crystal  space group  functional  excess of the smallest direct bandgap over the fundamental bandgap at the DD-r2SCANH level [eV]
kieserite-type MgSeO4·H2O  C2/c  DD-r²SCANH with spin-orbit coupling  0.00
La₂BaO₂F₄  P-3m1  DD-r²SCANH with spin-orbit coupling  0.00
LiAuO2  C2/m  DD-r²SCANH with spin-orbit coupling  0.47
CuCdI3  P-3m1  DD-r²SCANH with spin-orbit coupling  0.47
BiTaO4  P-1  DD-r²SCANH with spin-orbit coupling  0.02
monazite-type bismuth phosphate  -  DD-r²SCANH with spin-orbit coupling  0.08
Be2P2O7  Pmn21  DD-r²SCANH  0.16
CsSbO₂  C2/c  DD-r²SCANH with spin-orbit coupling  0.02
defect chalcopyrite magnesium gallium selenide  -  DD-r²SCANH with spin-orbit coupling  0.00
BaTiF6  R-3m  DD-r²SCANH with spin-orbit coupling  0.13
BeCa₂F₆  C2/c  DD-r²SCANH  0.11
Cs3WO4F  I4/mcm  DD-r²SCANH with spin-orbit coupling  0.00
titanyl bromide (TiOBr₂)  C2  DD-r²SCANH with spin-orbit coupling  0.00
sodium thiosulfate (Na₂S₂O₃)  Cmc2₁  DD-r²SCANH  0.00
ZnCu₂SiO₄  C2/c  DD-r²SCANH with spin-orbit coupling  0.00
NbBrCl  F-43m  DD-r²SCANH with spin-orbit coupling  0.07
RbTlB₂F₈  R-3m  DD-r²SCANH with spin-orbit coupling  0.55
NaMoO₆P  Fddd  DD-r²SCANH with spin-orbit coupling  0.00
Bi₂CsF₇  Cmmm  DD-r²SCANH with spin-orbit coupling  0.08
TaSe₂I₂  P-1  DD-r²SCANH with spin-orbit coupling  0.10
tetragonal strontium titanate  I4/mcm  DD-r²SCANH with spin-orbit coupling  0.00
LuLiO₂  I4₁/amd  DD-r²SCANH with spin-orbit coupling  0.00
AgLiO₂  Cmme  DD-r²SCANH with spin-orbit coupling  0.32
HfH₂P₂O₆  P-3m1  DD-r²SCANH with spin-orbit coupling  0.00